Computed values

With DFT-r2SCAN, we obtain for tetragonal Ba3 Hf1 O5 (101) (I4/mcm) (remark: perhaps lowered by a distortion) a surface energy σ of 0.58 J/m^2. With DFT-r2SCAN, we obtain for tetragonal O6 Ru2 Ta1 (P4_2/mnm) a ρ_calc of 8.03 g/cm3, an energy relative to competing phases of 41 meV/atom, a crystal binding energy relative to isolated atoms of 6.01 eV per atom and a density of states at the Fermi level of 0.18 per eV per atom. With r2SCAN+rVV10, we obtain for monoclinic H2 Pd1 S4 (C2/m) a ρ_calc of 3.32 g/cm3 and a crystal binding energy relative to isolated atoms of 3.19 eV per atom. Calculations on rhombohedral Al2 C3 Zr5 (R-3m) with DFT-r2SCAN yield a shear elastic modulus of 107 GPa and a Young's modulus of 256 GPa. With DFT-r2SCAN, we obtain for the (102) surface of famatinite Cu3SbS4 (I-42m) an adsorption energy of the undissociated H2O molecule with the r²SCAN meta-GGA of -0.52 eV. Calculations on monoclinic Bi2 Cs4 S1 (C2/m) with r2SCAN+rVV10 yield a bulk modulus K of 16 GPa. With the study of doping limits (r2SCAN+rVV10, against HSE06's band edges), we obtain for orthorhombic As2 Ga1 In1 (Pmn2_1) an E_pin(p-type) − E_VBM of -0.86 eV and an n-type doping limit below the CBM of -0.67 eV. With r2SCAN+rVV10, we obtain for cubic O3 Rb1 W1 (310) (Pm-3m) a surface energy σ of 1.18 J/m^2.